| Compound | Symmetry | Case | Functional | Remark | Result | expt. |
|---|---|---|---|---|---|---|
| Cu4GeSiTi3 | No. 174 | on the lattice of Hf3Cu4SiGe | vdW-DF-C09 | - | computed energy band gap 0.0 eV | - |
| Au3Lu2Y | No. 123 | - | OFR2 | - | cell volume per atom 21 Å³ per atom | - |
| B3CTi4 | No. 221 | on the lattice of Hf4B3C | DFT-PBEsol | - | reflectance (589 nm) 45.20 %; refractive index at 589 nm 2.828; Im(ñ) at 589 nm 2.447; refractive index at 193 nm 1.196; Im(ñ) at 193 nm 2.055 | - |
| AgCaLa | No. 107 | - | DFT-HSE06 | doubtful: it includes the strain energy of another functional's geometry | enthalpy of formation -0.1 eV atom⁻¹ | - |
| Mg6SnAl | P4/mmm | +1.5% biaxial strain in the (100) plane | r²SCAN+D3(BJ) | - | DOS within ~0.2 eV of EF 0.397 states/eV per atom | - |
| Cu3AsS4 | I-42m | at 4.5 GPa | DFT-r2SCAN | - | median of the energy distribution of optical transitions 2.454 eV | - |
| niobium(IV) telluride (NbTe2) | No. 187 | -3% uniaxial strain along [1-100], other dimensions held | HSE06+D3(BJ) | - | DOS within ~0.4 eV of EF 0.576 states/eV per atom; ΔE vs. the undeformed cell 9.851 meV per atom; stress along the uniaxial loading direction (positive for tension) -4.456 GPa | - |
| beta-tantalum heminitride | - | -1.2% uniaxial strain along [1-100] | DFT-HSE06 | - | computed energy band gap 0.0 eV | unstrained Ta2N (phase not stated): band gap = 0 eV (metallic, no gap) |
| HfZrC2 | P63/mmc | - | revTPSS | - | DOS within ~0.4 eV of EF 0.189 states/eV per atom | - |
| P6PtSr | No. 12 | - | DFT-r2SCAN | - | Debye temperature from elastic constants 299.0 K | - |
| Ni9ScY2 | No. 166 | at 1.5 GPa | DFT-PBEsol | - | computed energy band gap 0.0 eV | - |
| HgPb3SSe3 | No. 8 | - | DFT (LDA) | - | cell volume per atom 26 Å³ per atom | - |
| GdNdO2 | No. 166 | - | SevenNet-0 (machine-learned potential) | - | modulus of rigidity (Hill average) 45.50 GPa; VRH-averaged elastic modulus E 119.5 GPa; C11 184.9 GPa; C12 100.7 GPa; C13 70.30 GPa; C33 132.8 GPa | - |
| HfSSe | P63mc | - | LDA+SOC | - | mh* (harmonic average over directions) 0.256 m_e | - |
| Pt3Te2 | No. 155 | -0.75% biaxial strain in the (11-20) plane | PET-OMat-S (machine-learned potential) | - | cell volume per atom 22 Å³ per atom | - |
| NiSbSn | R-3m | -1.5% biaxial strain in the (0001) plane | DFT-PBEsol | - | cell volume per atom 20 Å³ per atom | - |